Computed values

With r2SCAN, we obtain for substitutional As on Si sites at the (101) twin boundary of MnP-type NiSi (area per solute atom of 1.01 nm²) (remark: not checked against measurements) a segregation energy at the most stable site, relative to a substitutional site in bulk NiSi (negative = favorable segregation) of -0.25 eV.